Simulation summary

* Pnma GaO2H(100) on P-3m1 Ba3MgNb2O9(01-11): r²SCAN+rVV10 with HSE06 band edges VBO (GaO₂H − Ba₃MgNb₂O₉) -1.97 eV, CBO (GaO₂H − Ba₃MgNb₂O₉) -0.707 eV
* TaReOsAl (space group F4̄3m, cubic): r2SCAN K0 276 GPa